| formula | system | method | remark | result |
|---|---|---|---|---|
| amorphous gallium-zinc oxide (1:2 Ga:Zn) | Zn atom (bonded to 4 O; 3.61 Å from the defect) at an O vacancy (charge +2; the missing O was bonded to 1 Ga and 3 Zn; nearest metals Zn at 2.3 Å, Zn at 2.4 Å, Zn at 2.7 Å, Ga at 3.0 Å and Ga at 3.5 Å) | r²SCAN | such values missed their lab check; a learned potential made the glass | C_Q (e²qQ/h) of ⁶⁷Zn 3.2 MHz; η (EFG) 0.19 |
| amorphous 3:2:1 indium-gallium-zinc oxide | Zn atom (bonded to 4 O; 3.52 Å from the defect) at interstitial H (charge -1; as H on metal; nearest metals In at 1.8 Å, Zn at 2.1 Å, Ga at 2.7 Å, Zn at 3.1 Å and Ga at 3.5 Å) | LAK on r2SCAN geometries | such values missed their lab check; a learned potential made the glass; usually not the lowest form at this charge | C_Q (e²qQ/h) of ⁶⁷Zn 24.0 MHz |
| amorphous 3:1:1 indium-gallium-zinc oxide | Zn atom (bonded to 4 O at 1.91 to 2.06 Å), pristine, quenched model 7 | r²SCAN | such values missed their lab check; a learned potential made the glass | C_Q (e²qQ/h) of ⁶⁷Zn -19.5 MHz; η (EFG) 0.54 |
| amorphous 2:1:3 indium-gallium-zinc oxide | Zn atom (bonded to 4 O at 1.93 to 2.16 Å) (the lower in coupling of 2 such), pristine, quenched model 6 | r²SCAN | such values missed their lab check; a learned potential made the glass | C_Q (e²qQ/h) of ⁶⁷Zn -19.2 MHz; η (EFG) 0.81 |
| amorphous gallium-zinc oxide (1:5 Ga:Zn) | Zn atom (bonded to 4 O at 1.92 to 2.08 Å) (the lower in coupling of 2 such), pristine, quenched model 4 | HSE06 on r2SCAN geometries | such values missed their lab check; a learned potential made the glass | C_Q (e²qQ/h) of ⁶⁷Zn -23.1 MHz |
| amorphous indium-zinc oxide (1:1 In:Zn) | Zn atom (bonded to 4 O; to 5 O without the defect; 3.10 Å from the defect) at interstitial H (charge -1; as a hydroxyl; nearest metals Zn at 2.3 Å, In at 2.5 Å, Zn at 2.5 Å, Zn at 2.7 Å and In at 3.0 Å) | r²SCAN | such values missed their lab check; a learned potential made the glass; it may ionize in a larger cell; metals trap two of the electrons, and in HSE06 such forms are almost never as stable as charge +1; includes a lasting rearrangement of the glass | C_Q (e²qQ/h) of ⁶⁷Zn 28.4 MHz; η (EFG) 0.22 |
| amorphous 1:3:6 indium-gallium-zinc oxide | Zn atom (bonded to 5 O; 3.50 Å from the defect) at an O vacancy with one H 2.9 Å away (charge -1; as H on metal; the missing O was bonded to 1 Ga and 2 Zn; the metals nearest to the vacant site are Ga at 1.5 Å, Zn at 1.7 Å, Zn at 1.8 Å, Zn at 2.7 Å and Ga at 3.3 Å) | r²SCAN | such values missed their lab check; a learned potential made the glass; metals trap two of the electrons, and in HSE06 such forms are almost never as stable as charge +1; the sign means little, as η is near 1 | C_Q (e²qQ/h) of ⁶⁷Zn 13.4 MHz; η (EFG) 0.94 |
| amorphous gallium-zinc oxide (1:1 Ga:Zn) | Zn atom (bonded to 4 O; 3.71 Å from the defect) at an O vacancy (charge 0; the missing O was bonded to 2 Ga and 1 Zn; nearest metals Ga at 1.7 Å, Zn at 1.9 Å, Ga at 2.9 Å, Ga at 3.0 Å and Ga at 3.6 Å) | HSE06 on r2SCAN geometries | such values missed their lab check; a learned potential made the glass; includes a lasting rearrangement of the glass | C_Q (e²qQ/h) of ⁶⁷Zn 21.3 MHz |
| amorphous In-Ga-Zn oxide (In:Ga:Zn = 5:1:6) | Zn atom (bonded to 4 O at 1.92 to 1.99 Å), defect-free, quenched sample 5 | r²SCAN | such values missed their lab check; a learned potential made the glass | C_Q (e²qQ/h) of ⁶⁷Zn 20.5 MHz; η (EFG) 0.60 |
| amorphous 2:1:2 indium-gallium-zinc oxide | Zn atom (with a share of the trapped electrons; neighbours O at 1.89, 1.89 and 1.93 Å; nearest metal Zn at 2.85 Å; 2.54 Å from the defect) at an O vacancy (charge 0; the missing O was bonded to 1 In and 3 Zn; nearest metals Zn at 1.5 Å, In at 1.9 Å, Zn at 2.3 Å, Zn at 2.5 Å and Zn at 3.7 Å) | LAK on r2SCAN geometries | such values missed their lab check; a learned potential made the glass | C_Q (e²qQ/h) of ⁶⁷Zn 49.5 MHz; η (EFG) 0.34 |
| amorphous indium-zinc oxide (1:5 In:Zn) | Zn atom (bonded to 4 O; 3.96 Å from the defect) at an O vacancy (charge +2; the missing O was bonded to 1 In and 2 Zn; nearest metals In at 2.1 Å, Zn at 2.3 Å, Zn at 2.4 Å, Zn at 3.1 Å and Zn at 3.1 Å) | HSE06 on r2SCAN geometries | such values missed their lab check; a learned potential made the glass | C_Q (e²qQ/h) of ⁶⁷Zn 16.7 MHz |
| amorphous gallium-zinc oxide (2:1 Ga:Zn) | Zn atom (bonded to 4 O; 3.16 Å from the defect) at an O vacancy (charge +2; the missing O was bonded to 2 Ga and 1 Zn; nearest metals Ga at 1.9 Å, Ga at 2.0 Å, Zn at 2.0 Å, Zn at 3.2 Å and Ga at 3.3 Å) | r²SCAN | such values missed their lab check; a learned potential made the glass; includes a lasting rearrangement of the glass | C_Q (e²qQ/h) of ⁶⁷Zn -28.0 MHz; η (EFG) 0.78 |
| amorphous indium-zinc oxide (1:3 In:Zn) | Zn atom (bonded to 4 O; 3.13 Å from the defect) at an O vacancy holding one H (charge +1; as H on metal; the missing O was bonded to 2 In and 2 Zn; nearest metals Zn at 1.9 Å, Zn at 2.2 Å, In at 2.4 Å, In at 2.4 Å and Zn at 3.1 Å) | LAK on r2SCAN geometries | such values missed their lab check; a learned potential made the glass | C_Q (e²qQ/h) of ⁶⁷Zn -19.6 MHz |
| amorphous 2:3:1 indium-gallium-zinc oxide | Zn atom (bonded to 5 O at 1.96 to 2.24 Å), pristine, quenched model 7 | HSE06 on r2SCAN geometries | such values missed their lab check; a learned potential made the glass | C_Q (e²qQ/h) of ⁶⁷Zn 31.2 MHz |
| amorphous 1:1:4 indium-gallium-zinc oxide | Zn atom (bonded to 4 O; to 5 O without the defect; 2.85 Å from the defect) at interstitial H (charge -1; as a hydroxyl; nearest metals Zn at 2.5 Å, In at 2.6 Å, Zn at 2.9 Å, In at 2.9 Å and Zn at 3.4 Å) | HSE06 on r2SCAN geometries | such values missed their lab check; a learned potential made the glass; metals trap two of the electrons, and in HSE06 such forms are almost never as stable as charge +1; includes a lasting rearrangement of the glass | C_Q (e²qQ/h) of ⁶⁷Zn -34.0 MHz |
| amorphous indium-zinc oxide (5:1 In:Zn) | Zn atom (bonded to 4 O at 1.95 to 2.05 Å), pristine, quenched model 7 | HSE06 on r2SCAN geometries | such values missed their lab check; a learned potential made the glass | C_Q (e²qQ/h) of ⁶⁷Zn 21.3 MHz |